Calculated properties

amorphous SiO2 with 4.1×10¹⁴ OH/cm², trichloro(cyclopentadienyl)hafnium adsorbed, surface cell area 1.45 nm², p = 10 Pa by transition-state theory on r²SCAN+rVV10 (remark: not checked against measurements; one patch of a glass that a learned potential made; the slab has a lower form) => log10 θ_eq of the intact molecule at 250 °C, neglecting reactions -5.2